Computed values

formula  symmetry  functional  3p orbital population per Cl atom (occupied states)  Cl 3p-band center vs. VBM (occupied states) [eV]
C11H19ClNNbOSi  P-1  r2SCAN+rVV10  5.5  -2.43